First-principles data

a-InGaZnO4 with interstitial H, structure 2, 168 atoms per cell by HISS (remark: a learned potential made the glass; not checked against measurements) → conduction band minimum minus the (+1/-1) transition level from the lowest formation energy over sites in each charge state (only the hydride included for -1) -0.44 eV, +1/-1 transition level depth below the conduction band edge, from the global-minimum site of each charge state -0.40 eV